pristine MgO(100), surface Mg atom (bonded to 5 O, and to O of the adsorbate; 0.1 Å above the adsorbate-free surface's top heavy atom) beside intact adsorbed acetic acid, coverage 0.71 per nm² by PBEsol ΔSCF on r²SCAN+rVV10 geometries (remark: at best metastable, as a reacted form is lower) → core-level Mg 2p3/2 binding-energy shift (relative to the substrate's own line) 0.58 eV